Simulation summary

Q: What does MACE-MPA-0 (machine-learned potential) give for tetragonal Cu3 Pt2 Rh1 (P4/mmm)?
A: The single-crystal elastic constant C44 is 94.26 GPa, the polycrystalline Poisson's ratio ν (Hill average) is 0.339, the polycrystalline longitudinal sound velocity is 4.258 km s⁻¹, the transverse wave speed c$_T$ in a polycrystalline solid is 2.104 km s⁻¹ and the Debye temperature derived from elastic moduli is 294.0 K.

Q: What does SevenNet-l3i5 (machine-learned potential) give for trigonal Al3 Ni2 Ru1 (P-3m1)?
A: The single-crystal elastic constant C44 is 41.81 GPa, the polycrystalline Poisson's ratio ν (Hill average) is 0.375, the polycrystalline longitudinal sound velocity is 6.086 km s⁻¹, the transverse wave speed c$_T$ in a polycrystalline solid is 2.720 km s⁻¹ and the Debye temperature derived from elastic moduli is 393.3 K.

Q: What does PET-OMAD-S (machine-learned potential) give for rhombohedral Al2 B4 N5 P1 (R3)?
A: The single-crystal elastic constant C44 is 81.29 GPa, the polycrystalline Poisson's ratio ν (Hill average) is 0.253, the polycrystalline longitudinal sound velocity is 10.86 km s⁻¹, the transverse wave speed c$_T$ in a polycrystalline solid is 6.244 km s⁻¹ and the Debye temperature derived from elastic moduli is 1000 K.

Q: What does PBEsol give for Au?
A: The single-crystal elastic constant C44 is 35.22 GPa, the polycrystalline Poisson's ratio ν (Hill average) is 0.435, the polycrystalline longitudinal sound velocity is 3.279 km s⁻¹, the transverse wave speed c$_T$ in a polycrystalline solid is 1.114 km s⁻¹ and the Debye temperature derived from elastic moduli is 146.7 K.
Experiment gives it a C44 of 42 GPa (fcc), a Poisson's ratio of 0.42 (fcc, as drawn), a longitudinal speed of sound of 3.24 km/s (approximate), a transverse speed of sound of 1.2 km/s (approximate) and a Debye temperature of 165 K (fcc, 0 K, calorimetric).

Task: estimate the r2SCAN result for Ga2SbBi (I-42d).
Answer: single-crystal elastic constant C44 36.99 GPa, polycrystalline Poisson's ratio ν (Hill average) 0.245, polycrystalline longitudinal sound velocity 3.674 km s⁻¹, transverse wave speed c$_T$ in a polycrystalline solid 2.136 km s⁻¹ and Debye temperature derived from elastic moduli 226.2 K

Q: What does PET-OMAD-S (machine-learned potential) give for tetragonal Ag2 Cu1 P1 S4 (I-4)?
A: The single-crystal elastic constant C44 is 23.20 GPa, the polycrystalline Poisson's ratio ν (Hill average) is 0.382, the polycrystalline longitudinal sound velocity is 4.551 km s⁻¹, the transverse wave speed c$_T$ in a polycrystalline solid is 1.989 km s⁻¹ and the Debye temperature derived from elastic moduli is 249.5 K.

Q: What does SevenNet-l3i5 (machine-learned potential) give for rhombohedral F6 Ga1 La1 (R-3) (remark: doubtful)?
A: The single-crystal elastic constant C44 is 60.45 GPa, the polycrystalline Poisson's ratio ν (Hill average) is 0.346, the polycrystalline longitudinal sound velocity is 5.934 km s⁻¹, the transverse wave speed c$_T$ in a polycrystalline solid is 2.878 km s⁻¹ and the Debye temperature derived from elastic moduli is 359.6 K.

Q: What does PET-OMat-S (machine-learned potential) give for hexagonal Mg1 Pd2 Zn3 (P6/mmm)?
A: The single-crystal elastic constant C44 is 34.22 GPa, the polycrystalline Poisson's ratio ν (Hill average) is 0.359, the polycrystalline longitudinal sound velocity is 4.275 km s⁻¹, the transverse wave speed c$_T$ in a polycrystalline solid is 2.006 km s⁻¹ and the Debye temperature derived from elastic moduli is 263.6 K.

Task: estimate the PET-OMat-S (machine-learned potential) result for tetragonal Ge2 Nb1 Ti1 Y2 (P-4m2).
Answer: single-crystal elastic constant C44 51.72 GPa and polycrystalline Poisson's ratio ν (Hill average) 0.285

Q: What does PET-OMat-S (machine-learned potential) give for tetragonal Ba1 Fe1 P2 Rh1 (I-4m2)?
A: The single-crystal elastic constant C44 is 36.97 GPa, the polycrystalline Poisson's ratio ν (Hill average) is 0.248, the polycrystalline longitudinal sound velocity is 4.781 km s⁻¹, the transverse wave speed c$_T$ in a polycrystalline solid is 2.767 km s⁻¹ and the Debye temperature derived from elastic moduli is 341.2 K.

Task: estimate the PET-OMat-S (machine-learned potential) result for Sn4S6SeTe (R3m).
Answer: single-crystal elastic constant C44 20.41 GPa, polycrystalline Poisson's ratio ν (Hill average) 0.233, polycrystalline longitudinal sound velocity 3.769 km s⁻¹, transverse wave speed c$_T$ in a polycrystalline solid 2.224 km s⁻¹ and Debye temperature derived from elastic moduli 247.7 K

Task: estimate the EAM (force field) result for tetragonal Mo2 Ni1 Pd1 Ti8 (I4/mmm) (remark: doubtful: the cell is unstable against strain in DFT).
Answer: single-crystal elastic constant C44 84.10 GPa, polycrystalline Poisson's ratio ν (Hill average) 0.345, polycrystalline longitudinal sound velocity 5.720 km s⁻¹, transverse wave speed c$_T$ in a polycrystalline solid 2.782 km s⁻¹ and Debye temperature derived from elastic moduli 364.9 K

Q: What does PET-OMat-S+D3(BJ) (machine-learned potential) give for rhombohedral Se3 Sr4 Te1 (R-3m)?
A: The single-crystal elastic constant C44 is 36.40 GPa, the polycrystalline Poisson's ratio ν (Hill average) is 0.235, the polycrystalline longitudinal sound velocity is 4.065 km s⁻¹, the transverse wave speed c$_T$ in a polycrystalline solid is 2.391 km s⁻¹ and the Debye temperature derived from elastic moduli is 249.7 K.

Q: What does PET-OMat-S (machine-learned potential) give for trigonal Bi2 Cu1 Ni1 (P-3m1)?
A: The single-crystal elastic constant C44 is 38.10 GPa, the polycrystalline Poisson's ratio ν (Hill average) is 0.306, the polycrystalline longitudinal sound velocity is 3.317 km s⁻¹, the transverse wave speed c$_T$ in a polycrystalline solid is 1.753 km s⁻¹ and the Debye temperature derived from elastic moduli is 212.4 K.

Q: What does PBEsol give for tetragonal Ge4 W3 (I4/mmm)?
A: The single-crystal elastic constant C44 is 184.6 GPa, the polycrystalline Poisson's ratio ν (Hill average) is 0.207, the polycrystalline longitudinal sound velocity is 5.546 km s⁻¹, the transverse wave speed c$_T$ in a polycrystalline solid is 3.370 km s⁻¹ and the Debye temperature derived from elastic moduli is 449.9 K.

Q: What does PET-OMAD-S (machine-learned potential) give for rhombohedral Ba2 F1 N1 (R-3m)?
A: The single-crystal elastic constant C44 is 17.42 GPa, the polycrystalline Poisson's ratio ν (Hill average) is 0.294, the polycrystalline longitudinal sound velocity is 3.547 km s⁻¹, the transverse wave speed c$_T$ in a polycrystalline solid is 1.916 km s⁻¹ and the Debye temperature derived from elastic moduli is 225.5 K.

Task: estimate the HSE06 result for cubic Ag1 Ba1 Pd1 Sr1 (F-43m).
Answer: single-crystal elastic constant C44 9.97 GPa, polycrystalline Poisson's ratio ν (Hill average) 0.316, polycrystalline longitudinal sound velocity 2.783 km s⁻¹, transverse wave speed c$_T$ in a polycrystalline solid 1.445 km s⁻¹ and Debye temperature derived from elastic moduli 154.3 K

Q: What does PET-MAD-S 1.6 (machine-learned potential) give for hexagonal Ag1 As2 Ba2 Li1 (P-6m2)?
A: The single-crystal elastic constant C44 is 28.98 GPa, the polycrystalline Poisson's ratio ν (Hill average) is 0.207, the polycrystalline longitudinal sound velocity is 3.960 km s⁻¹, the transverse wave speed c$_T$ in a polycrystalline solid is 2.406 km s⁻¹ and the Debye temperature derived from elastic moduli is 262.2 K.

Task: estimate the PET-OMat-S (machine-learned potential) result for rhombohedral Ag1 Sb1 Si1 (R3m).
Answer: single-crystal elastic constant C44 5.77 GPa and polycrystalline Poisson's ratio ν (Hill average) 0.321

Task: estimate the MACE-MPA-0 (machine-learned potential) result for tetragonal Ba1 Co2 Ge1 P1 (I4mm).
Answer: single-crystal elastic constant C44 46.80 GPa, polycrystalline Poisson's ratio ν (Hill average) 0.288, polycrystalline longitudinal sound velocity 4.644 km s⁻¹, transverse wave speed c$_T$ in a polycrystalline solid 2.534 km s⁻¹ and Debye temperature derived from elastic moduli 313.1 K

Task: estimate the MACE-MPA-0 (machine-learned potential) result for Ti5Fe (P4/mmm).
Answer: single-crystal elastic constant C44 67.94 GPa, polycrystalline Poisson's ratio ν (Hill average) 0.355, polycrystalline longitudinal sound velocity 6.258 km s⁻¹, transverse wave speed c$_T$ in a polycrystalline solid 2.970 km s⁻¹ and Debye temperature derived from elastic moduli 396.9 K

Q: What does PET-OMat-S (machine-learned potential) give for SrCrF6 (P312)?
A: The single-crystal elastic constant C44 is 30.21 GPa, the polycrystalline Poisson's ratio ν (Hill average) is 0.308, the polycrystalline longitudinal sound velocity is 3.945 km s⁻¹, the transverse wave speed c$_T$ in a polycrystalline solid is 2.077 km s⁻¹ and the Debye temperature derived from elastic moduli is 272.3 K.

Task: estimate the PET-MAD-S 1.6 (machine-learned potential) result for tetragonal Ir1 Pt1 Sc1 Sn1 (I-4m2).
Answer: single-crystal elastic constant C44 66.23 GPa, polycrystalline Poisson's ratio ν (Hill average) 0.327, polycrystalline longitudinal sound velocity 4.314 km s⁻¹, transverse wave speed c$_T$ in a polycrystalline solid 2.188 km s⁻¹ and Debye temperature derived from elastic moduli 284.2 K

Task: estimate the PBEsol result for InAl3B2P6 (P3m1).
Answer: single-crystal elastic constant C44 37.64 GPa, polycrystalline Poisson's ratio ν (Hill average) 0.288, empirically estimated Vickers hardness 6.879 GPa, polycrystalline longitudinal sound velocity 7.033 km s⁻¹, transverse wave speed c$_T$ in a polycrystalline solid 3.838 km s⁻¹ and Debye temperature derived from elastic moduli 485.9 K

Task: estimate the PET-MAD-S 1.6 (machine-learned potential) result for hexagonal Hf1 Pd2 Zn1 (P6$_3$/mmc).
Answer: single-crystal elastic constant C44 39.89 GPa, polycrystalline Poisson's ratio ν (Hill average) 0.344, polycrystalline longitudinal sound velocity 4.383 km s⁻¹, transverse wave speed c$_T$ in a polycrystalline solid 2.136 km s⁻¹ and Debye temperature derived from elastic moduli 280.5 K

Task: estimate the PET-MAD-S 1.6 (machine-learned potential) result for tetragonal Au1 Ba2 Sr1 (P4/mmm).
Answer: single-crystal elastic constant C44 9.82 GPa, polycrystalline Poisson's ratio ν (Hill average) 0.255, polycrystalline longitudinal sound velocity 2.444 km s⁻¹, transverse wave speed c$_T$ in a polycrystalline solid 1.402 km s⁻¹ and Debye temperature derived from elastic moduli 130.7 K

Task: estimate the SevenNet-0 (machine-learned potential) result for trigonal Be1 Mg1 S4 Zn2 (P3m1).
Answer: single-crystal elastic constant C44 22.10 GPa, polycrystalline Poisson's ratio ν (Hill average) 0.323, polycrystalline longitudinal sound velocity 5.744 km s⁻¹, transverse wave speed c$_T$ in a polycrystalline solid 2.934 km s⁻¹ and Debye temperature derived from elastic moduli 363.4 K

Q: What does PET-OMat-S (machine-learned potential) give for GaAl2BSb4 (R3m)?
A: The single-crystal elastic constant C44 is 27.88 GPa, the polycrystalline Poisson's ratio ν (Hill average) is 0.264, the empirically estimated Vickers hardness is 4.537 GPa, the polycrystalline longitudinal sound velocity is 4.444 km s⁻¹, the transverse wave speed c$_T$ in a polycrystalline solid is 2.518 km s⁻¹ and the Debye temperature derived from elastic moduli is 277.1 K.

Task: estimate the r2SCAN result for trigonal Ir2 O6 Sr1 (P-31m) (remark: doubtful).
Answer: single-crystal elastic constant C44 38.13 GPa, polycrystalline Poisson's ratio ν (Hill average) 0.336, polycrystalline longitudinal sound velocity 4.531 km s⁻¹, transverse wave speed c$_T$ in a polycrystalline solid 2.252 km s⁻¹ and Debye temperature derived from elastic moduli 312.6 K

Q: What does PET-OMat-S (machine-learned potential) give for tetragonal Al1 As1 B2 P2 (I-4m2)?
A: The single-crystal elastic constant C44 is 97.61 GPa, the polycrystalline Poisson's ratio ν (Hill average) is 0.214, the empirically estimated Vickers hardness is 12.54 GPa, the polycrystalline longitudinal sound velocity is 8.246 km s⁻¹, the transverse wave speed c$_T$ in a polycrystalline solid is 4.977 km s⁻¹ and the Debye temperature derived from elastic moduli is 659.7 K.

Q: What does SevenNet-l3i5+D3(BJ) (machine-learned potential) give for trigonal Al2 Ba2 Se5 (P-3m1)?
A: The single-crystal elastic constant C44 is 28.89 GPa and the polycrystalline Poisson's ratio ν (Hill average) is 0.406.

Task: estimate the PET-OMat-S (machine-learned potential) result for Co3PdSi4 (R3).
Answer: single-crystal elastic constant C44 77.34 GPa, polycrystalline Poisson's ratio ν (Hill average) 0.318, polycrystalline longitudinal sound velocity 6.640 km s⁻¹, transverse wave speed c$_T$ in a polycrystalline solid 3.432 km s⁻¹ and Debye temperature derived from elastic moduli 504.0 K